DFT results

PBEsol + SOC predicts that Hf<sub>3</sub>Te<sub>2</sub> (I4/mmm) has a plasma frequency of 3.0 eV, an rms Fermi velocity √⟨v_F²⟩ of 0.44 ×10⁶ m/s, a total density of states at E<sub>F</sub> (spin up + spin down) of 0.42 per eV per atom, a total e–ph coupling constant of 0.38, a transport EPC parameter of 0.49 and an energy below which phonons contribute 50% of the transport coupling constant λ<sub>tr</sub> of 6.4 meV.

PBEsol + SOC predicts that ScPt<sub>5</sub>Si (P4/mmm) has a plasma frequency of 4.0 eV, an rms Fermi velocity √⟨v_F²⟩ of 0.47 ×10⁶ m/s, a ħω_ln of 14 meV, a root-mean-square phonon energy ħω_2 weighted by electron–phonon coupling of 19 meV, an electron-phonon coupling constant λ times mean square phonon energy of 68 meV² and a λ-weighted median phonon energy of 13 meV.

PBEsol + SOC predicts that Mo<sub>2</sub>RhPt (Pmm2) has an ω<sub>p</sub> (E ∥ a) of 6.8 eV, a plasma frequency along the b axis of 5.6 eV and a ħω_p,c of 4.6 eV.

r2SCAN predicts that Heusler YCu2In (Fm-3m) has a plasma frequency of 5.0 eV, an rms Fermi velocity √⟨v_F²⟩ of 0.70 ×10⁶ m/s, a total density of states at E<sub>F</sub> (spin up + spin down) of 0.35 per eV per atom, a total e–ph coupling constant of 0.36, a transport EPC parameter of 0.38 and an energy below which phonons contribute 50% of the transport coupling constant λ<sub>tr</sub> of 10 meV.